Calculated properties

crystal  space group  case  theory  remark  result
TiSnS2Se2  P-3m1, trigonal  neutral sulfur-on-tin antisite, pure-element reservoirs, 54-atom supercell  PET-OMat-S+D3(BJ) (machine-learned potential)  -  E_f 1.57 eV
Au4Cu4In  I4/m  (100) surface, 16.1 Å film  r2SCAN  -  vacuum work function 4.44 eV
strontium nickel germanide (Sr2NiGe)  R3m, rhombohedral  (11-20) surface plane, slab thickness = 10.5 Å  LDA  doubtful: it includes the strain energy of another functional's geometry  specific surface energy 0.77 J m-2
Sr2CaLaNi8  R3m  -  PBEsol  -  D(E) averaged from about 0.4 eV below to about 0.4 eV above E_F 0.753 states/eV per atom; mixing enthalpy with respect to R3m Ca3LaNi8 and R3m Sr3LaNi8 6.595 meV per atom